Computed values

R-3c α-Ga2O3 with 1.56% Hf_Ga (Hf concentration 6.5×10²⁰ cm⁻³), periodic charge-neutral doping, pristine r2SCAN lattice constants, SOC not included / LAK on r²SCAN geometries (remark: not checked against measurements) / average energy above the valence band maximum of the Hf d level in the conduction band 6.32 eV / E_min − E_VBM for the Hf d level in the conduction band 6.18 eV / high-energy edge of the hafnium d level in the conduction band, measured from the top of the valence band 6.53 eV / Hf d-level filling in the conduction band 0.0 % / Hf weight (Hf d level in CB) 58 %
MgZnO2 (Pmc2₁) with 12.5% Hf substitution for Mg (2.6×10²¹ cm⁻³), ordered alloy host, neutral dopants in a periodic supercell, lattice fixed at undoped r2SCAN values, C_s site, without spin-orbit coupling / DFT-r2SCAN (remark: not checked against measurements; the host is distorted throughout the cell) / average energy above the valence band maximum of the Hf d level in the conduction band 6.44 eV / E_min − E_VBM for the Hf d level in the conduction band 5.23 eV / high-energy edge of the hafnium d level in the conduction band, measured from the top of the valence band 9.48 eV / Hf d-level filling in the conduction band 0.0 % / Hf weight (Hf d level in CB) 41 %